DFT results

[ωB97M-V//ωB97X-D3(BJ)] gas-phase dissociation Sn(allyl)Cl3⁺ (rearranged) → SnCl3⁺ + allyl (remark: not checked against measurements): energy of dissociation at 0 K = 1.87 eV
[r²SCAN+rVV10] wurtzite GaN with Gd on 33.3% of the cation sites, (0001) film at -1% biaxial strain, one quasi-random Ga32Gd16N48 cell: mean Bader charge on Ga atoms = 1.61 e, mean Bader charge on Gd atoms = 1.87 e, mean Bader charge on N atoms = -1.70 e